| Formula | Case | Theory | Remark | ΔG° at 25 °C [kJ/mol] |
|---|---|---|---|---|
| aqueous conversion of [Cu(C3H5O3)(H2O)4]⁺ (octahedral, doublet, ligand bound by 1 alcohol OH and 1 carboxyl O, protonated at coordinated alcohol O) to [Cu(C3H5O3)(H2O)3]⁺ (square pyramidal, doublet, ligand bound by 1 alcohol OH and 1 carboxyl O, protonated at coordinated alcohol O) | balanced by liquid water; ligand, in any protonation state: L-lactate | r2SCAN-D4/SMD//B3LYP-D4 with no outer waters | not checked against measurements | 1.2 |
| the aqueous conversion of [Fe(C3H3O4)(H2O)5]²⁺ (octahedral, sextet, ligand bound by 1 carboxyl O, protonated at carboxyl O) to [Fe(C3H3O4)(H2O)4]²⁺ (octahedral, sextet, ligand bound by 2 carboxyl O, protonated at carboxyl O) | balanced by liquid water; ligand, in any protonation state: malonate | ωB97M-V/SMD//B3LYP-D4 with no outer waters | not checked against measurements | -0.6 |
| aqueous conversion of [Ge(C2H3O2)(OH)3(H2O)] (trigonal bipyramidal, singlet, ligand bound by 1 carboxyl O) to [Ge(C2H4O2)(OH)4] (trigonal bipyramidal, singlet, ligand bound by 1 carboxyl O, protonated at carboxyl O) | balanced by liquid water; ligand, in any protonation state: acetate | LC-ωPBE-D3(BJ)/SMD//B3LYP-D4 with no outer waters | not checked against measurements | 0.6 |
| aqueous conversion of [Ni(C2H3O2)2(H2O)3] (distorted octahedral, triplet, ligand bound by 3 carboxyl O) to [Ni(C2H3O2)2(H2O)2] (octahedral, triplet, ligand bound by 4 carboxyl O) | balanced by liquid water; ligand, in any protonation state: acetate | PBE0-D3(BJ)/SMD//B3LYP-D4 with no outer waters | not checked against measurements | 4.1 |
| aqueous conversion of [Co(C3H2O4)(OH)(H2O)3]⁻ (octahedral, quartet, ligand bound by 2 carboxyl O) to [Co(C3H2O4)(OH)(H2O)2]⁻ (trigonal bipyramidal, quartet, ligand bound by 2 carboxyl O) | balanced by liquid water; ligand, in any protonation state: malonate | ωB97M-V/SMD//B3LYP-D4 with 12 explicit outer waters and a learned potential's vibrations | not checked against measurements; unsure by about 10 kJ/mol | 3.0 |
| the aqueous conversion of [La(NH2OH)(H2O)7]³⁺ (dodecahedral, singlet, ligand bound by 1 O on N, protonated at amine N) to [La(NH2OH)(H2O)8]³⁺ (tricapped trigonal prismatic, singlet, ligand bound by 1 O on NH, protonated at coordinated O on N) | balanced by liquid water; ligand, in any protonation state: hydroxylamine | ωB97M-V/SMD//B3LYP-D4 with 12 explicit outer waters and a learned potential's vibrations | not checked against measurements; unsure by about 10 kJ/mol | 22.0 |
| aqueous conversion of [Ce(H3SiO4)(OH)(H2O)6]⁺ (square antiprismatic, doublet, ligand bound by 1 O, protonated at O ×3) to [Ce(H3SiO4)(OH)(H2O)4]⁺ (octahedral, doublet, ligand bound by 1 O, protonated at O ×3) | balanced by liquid water; ligand, in any protonation state: silicate | ωB97M-V/SMD//B3LYP-D4 with no outer waters | not checked against measurements | 8.9 |
| aqueous conversion of [TeF(OH)3(H2O)] (distorted square pyramidal, singlet) to [TeF(OH)3(H2O)2] (octahedral, singlet) | balanced by liquid water | r2SCAN-D4/SMD//B3LYP-D4 with no outer waters | not checked against measurements | 14.2 |
| aqueous conversion of [Zn(CH2N5)(OH)(H2O)2] (distorted tetrahedral, singlet, ligand bound by 1 ring N) to [Zn(CH2N5)(OH)(H2O)3] (trigonal bipyramidal, singlet, ligand bound by 1 ring N) | balanced by liquid water; ligand, in any protonation state: 5-aminotetrazolate | r2SCAN-D4/SMD//B3LYP-D4 with no outer waters | not checked against measurements | -0.3 |
| aqueous conversion of [Co(C3H4N2)2(H2O)4]²⁺ (octahedral, quartet, ligand bound by 2 ring N, protonated at ring N ×2) to [Co(C3H4N2)2(H2O)3]²⁺ (trigonal bipyramidal, quartet, ligand bound by 2 ring N, protonated at ring N ×2) | balanced by liquid water; ligand, in any protonation state: imidazole | ωB97M-V/SMD//B3LYP-D4 with no outer waters | not checked against measurements | 18.2 |
| aqueous conversion of [Cu(C2H8N2)(OH)] (T-shaped, singlet, ligand bound by 2 amine N) to [Cu(C2H8N2)(OH)] (linear, singlet, ligand bound by 1 amine N) | ligand, in any protonation state: ethylenediamine | ωB97M-V/SMD//B3LYP-D4 with 12 explicit outer waters and a learned potential's vibrations | not checked against measurements; unsure by about 10 kJ/mol | 10.0 |
| aqueous conversion of [Cu(C3H4N2)(H2O)2]⁺ (distorted T-shaped, singlet, ligand bound by 1 ring N, protonated at ring N) to [Cu(C3H4N2)(H2O)]⁺ (linear, singlet, ligand bound by 1 ring N, protonated at ring N) | balanced by liquid water; ligand, in any protonation state: imidazole | ωB97M-V/SMD//B3LYP-D4 with no outer waters | not checked against measurements | -4.0 |
| the aqueous conversion of [SiO(C3H4O3)(OH)2]²⁻ (tetrahedral, singlet, ligand bound by 1 alcohol O) to [Si(C3H4O3)(OH)4]²⁻ (trigonal bipyramidal, singlet, ligand bound by 1 alcohol O) | balanced by liquid water; ligand, in any protonation state: L-lactate | LC-ωPBE-D3(BJ)/SMD//B3LYP-D4 with no outer waters | not checked against measurements | 16.1 |
| aqueous conversion of [Si(C2H3O2)2(OH)2] (tetrahedral, singlet, ligand bound by 2 carboxyl O) to [Si(C2H3O2)2(OH)2(H2O)] (trigonal bipyramidal, singlet, ligand bound by 2 carboxyl O) | balanced by liquid water; ligand, in any protonation state: acetate | LC-ωPBE-D3(BJ)/SMD//B3LYP-D4 with no outer waters | not checked against measurements | 18.3 |
| aqueous conversion of [Cd(C2H6O7P2)(H2O)4] (octahedral, singlet, ligand bound by 2 phosphoryl O, protonated at alcohol O and phosphoryl O ×2) to [Cd(C2H6O7P2)(H2O)5] (octahedral, singlet, ligand bound by 1 phosphoryl O, protonated at alcohol O and phosphoryl O ×2) | balanced by liquid water; ligand, in any protonation state: 1-hydroxyethane-1,1-diphosphonate | r2SCAN-D4/SMD//B3LYP-D4 with no outer waters | not checked against measurements | 10.6 |
| aqueous conversion of [Cd(C2H4O7P2)(H2O)4]²⁻ (distorted octahedral, singlet, ligand bound by 2 phosphoryl O, protonated at alcohol O) to [Cd(C2H5O7P2)(OH)(H2O)2]²⁻ (trigonal bipyramidal, singlet, ligand bound by 2 phosphoryl O, protonated at alcohol O and phosphoryl O) | balanced by liquid water; ligand, in any protonation state: 1-hydroxyethane-1,1-diphosphonate | LC-ωPBE-D3(BJ)/SMD//B3LYP-D4 with no outer waters | not checked against measurements | -3.8 |
| aqueous conversion of [Ce(O2)(H2O)6]²⁺ (distorted dodecahedral, singlet, ligand bound by 2 O) to [Ce(O2)(H2O)5]²⁺ (pentagonal bipyramidal, singlet, ligand bound by 2 O) | balanced by liquid water; ligand, in any protonation state: peroxide | ωB97M-V/SMD//B3LYP-D4 with no outer waters | not checked against measurements; a structure keeps a stray imaginary mode | 13.8 |
| aqueous conversion of [TiO(C2H4NO2)(OH)2(H2O)]⁻ (distorted octahedral, singlet, ligand bound by 1 amine N and 1 carboxyl O) to [TiO(C2H4NO2)(OH)2]⁻ (square pyramidal, singlet, ligand bound by 1 amine N and 1 carboxyl O) | balanced by liquid water; ligand, in any protonation state: glycinate | r2SCAN-D4/SMD//B3LYP-D4 with no outer waters | not checked against measurements | -5.3 |
| aqueous conversion of [Zr(C2H3O2)(OH)3(H2O)2] (distorted octahedral, singlet, ligand bound by 1 carboxyl O) to [Zr(C2H3O2)(OH)3(H2O)] (octahedral, singlet, ligand bound by 2 carboxyl O) | balanced by liquid water; ligand, in any protonation state: acetate | r2SCAN-D4/SMD//B3LYP-D4 with no outer waters | not checked against measurements | 5.5 |
| aqueous conversion of [HfCl2(H2O)5]²⁺ (distorted pentagonal bipyramidal, singlet) to [HfCl2(H2O)6]²⁺ (dodecahedral, singlet) | balanced by liquid water | PBE0-D3(BJ)/SMD//B3LYP-D4 with no outer waters | not checked against measurements | 4.3 |
| aqueous conversion of [Bi(H3SiO4)(H2O)7]²⁺ (dodecahedral, singlet, ligand bound by 1 O, protonated at O ×3) to [Bi(H3SiO4)(H2O)5]²⁺ (pentagonal pyramidal, singlet, ligand bound by 1 O, protonated at O ×3) | balanced by liquid water; ligand, in any protonation state: silicate | ωB97M-V/SMD//B3LYP-D4 with 12 explicit outer waters and a learned potential's vibrations | not checked against measurements; unsure by about 10 kJ/mol | 2.0 |
| aqueous conversion of [Fe(CH3N5)2(OH)2(H2O)2]⁺ (octahedral, sextet, ligand bound by 2 ring N, protonated at ring N ×2) to [Fe(CH2N5)(CH3N5)(OH)(H2O)3]⁺ (octahedral, sextet, ligand bound by 2 ring N, protonated at ring N) | balanced by liquid water; ligand, in any protonation state: 5-aminotetrazolate | ωB97M-V/SMD//B3LYP-D4 with 12 explicit outer waters and a learned potential's vibrations | not checked against measurements; unsure by about 10 kJ/mol | 3.0 |
| aqueous conversion of [Mn(NO3)(H2O)5]⁺ (octahedral, sextet, ligand bound by 1 O) to [Mn(NO3)(H2O)4]⁺ (octahedral, sextet, ligand bound by 2 O) | balanced by liquid water; ligand, in any protonation state: nitrate | ωB97M-V/SMD//B3LYP-D4 with 12 explicit outer waters and a learned potential's vibrations | not checked against measurements; unsure by about 10 kJ/mol | 3.0 |
| aqueous conversion of [WO2(C2H5O2)(OH)(H2O)] (octahedral, singlet, ligand bound by 1 alcohol O and 1 alcohol OH, protonated at coordinated alcohol O) to [WO(C2H4O2)(OH)2(H2O)] (octahedral, singlet, ligand bound by 2 alcohol O) | balanced by liquid water; ligand, in any protonation state: ethylene glycol | ωB97M-V/SMD//B3LYP-D4 with 12 explicit outer waters and a learned potential's vibrations | not checked against measurements; unsure by about 10 kJ/mol | 22.0 |
| the aqueous conversion of [ZrF3(H2O)5]⁺ (distorted square antiprismatic, singlet) to [ZrF3(H2O)3]⁺ (octahedral, singlet) | balanced by liquid water | ωB97M-V/SMD//B3LYP-D4 with no outer waters | not checked against measurements | -10.3 |
| aqueous conversion of [Hg(C2O4)(H2O)3] (distorted square pyramidal, singlet, ligand bound by 2 carboxyl O) to [Hg(C2HO4)(OH)(H2O)] (T-shaped, singlet, ligand bound by 1 carboxyl O, protonated at carboxyl O) | balanced by liquid water; ligand, in any protonation state: oxalate | r2SCAN-D4/SMD//B3LYP-D4 with no outer waters | not checked against measurements | -7.5 |
| the aqueous conversion of [Cu(C4H3O6)(H2O)3]⁻ (square pyramidal, doublet, ligand bound by 1 alcohol O and 1 carboxyl O, protonated at alcohol O) to [Cu(C4H3O6)(H2O)2]⁻ (square planar, doublet, ligand bound by 1 alcohol O and 1 carboxyl O, protonated at alcohol O) | balanced by liquid water; ligand, in any protonation state: L-tartrate | ωB97M-V/SMD//B3LYP-D4 with no outer waters | not checked against measurements | -1.5 |
| aqueous conversion of [Cu(HO2)2(H2O)3] (square pyramidal, doublet, ligand bound by 2 O, protonated at O ×2) to [Cu(HO2)2(H2O)2] (square planar, doublet, ligand bound by 2 O, protonated at O ×2) | balanced by liquid water; ligand, in any protonation state: peroxide | ωB97M-V/SMD//B3LYP-D4 with no outer waters | not checked against measurements | 0.7 |
| aqueous conversion of [LaF(H2O)8]²⁺ (capped square antiprismatic, singlet) to [LaF(H2O)7]²⁺ (dodecahedral, singlet) | balanced by liquid water | PBE0-D3(BJ)/SMD//B3LYP-D4 with no outer waters | not checked against measurements | -7.9 |
| the aqueous conversion of [RuOF4(H2O)] (octahedral, triplet) to [RuOF4(H2O)] (octahedral, singlet) | - | PBE0-D3(BJ)/SMD//B3LYP-D4 with no outer waters | not checked against measurements | 7.6 |
| aqueous conversion of [Co(HO2)2(H2O)3] (trigonal bipyramidal, quartet, ligand bound by 2 O, protonated at O ×2) to [Co(HO2)2(H2O)2] (tetrahedral, quartet, ligand bound by 2 O, protonated at O ×2) | balanced by liquid water; ligand, in any protonation state: peroxide | r2SCAN-D4/SMD//B3LYP-D4 with no outer waters | not checked against measurements | 20.3 |
| aqueous conversion of [Ti(NH2O)(OH)3(H2O)] (roughly octahedral, singlet, ligand bound by 1 O on N and 1 amine N) to [Ti(NH2O)(OH)3] (trigonal bipyramidal, singlet, ligand bound by 1 O on N and 1 amine N) | balanced by liquid water; ligand, in any protonation state: hydroxylamine | PBE0-D3(BJ)/SMD//B3LYP-D4 with no outer waters | not checked against measurements | -11.6 |